DFT results

KSbS$_{2}$ [C2/c] (temperature: 300, bands: hse06, carriers: holes, doping: 19) was studied in r2SCAN's bands fitted to HSE06's (with spin-orbit coupling), where its band gap of the bands used, in HSE06 with spin-orbit coupling equals 2.22 eV.

Within r2SCAN's bands fitted to HSE06's (with spin-orbit coupling), PZT 25/75 (Pb$_{4}$ZrTi$_{3}$O$_{12}$) [I4mm] (temperature: 300, bands: hse06, carriers: holes, doping: 19) is found to have a band gap of the bands used, in HSE06 with spin-orbit coupling of 3.25 eV.

Li$_{2}$CdGeTe$_{4}$ [I$\bar{4}$2m] was studied in r2SCAN's bands fitted to HSE06's (with spin-orbit coupling), where its band gap of the bands used, in HSE06 with spin-orbit coupling equals 1.27 eV.

Within r2SCAN's bands fitted to HSE06's (with spin-orbit coupling), CuZn$_{2}$AlS$_{4}$ [I$\bar{4}$2m] (temperature: 300, bands: hse06, carriers: holes, doping: 19) is found to have a band gap of the bands used, in HSE06 with spin-orbit coupling of 3.08 eV.

Within r2SCAN's bands fitted to HSE06's (with spin-orbit coupling), Li$_{4}$MgSeS$_{2}$ [R3m] (temperature: 300, bands: hse06, carriers: holes, doping: 19) is found to have a band gap of the bands used, in HSE06 with spin-orbit coupling of 4.05 eV.

Within r2SCAN's bands fitted to HSE06's (with spin-orbit coupling), LiRhSeS [P3m1] (temperature: 300, bands: hse06, carriers: holes, doping: 19) is found to have a band gap of the bands used, in HSE06 with spin-orbit coupling of 1.65 eV.

Cs$_{3}$Nb$_{2}$Cl$_{15}$ [P$\bar{1}$] (temperature: 300, bands: hse06, carriers: holes, doping: 19) was studied in r2SCAN's bands fitted to HSE06's (with spin-orbit coupling), where its band gap of the bands used, in HSE06 with spin-orbit coupling equals 2.94 eV.

Within r2SCAN's bands fitted to HSE06's (with spin-orbit coupling), LiRhS$_{2}$ [R$\bar{3}$m] (temperature: 300, bands: hse06, carriers: holes, doping: 19) is found to have a band gap of the bands used, in HSE06 with spin-orbit coupling of 2.01 eV.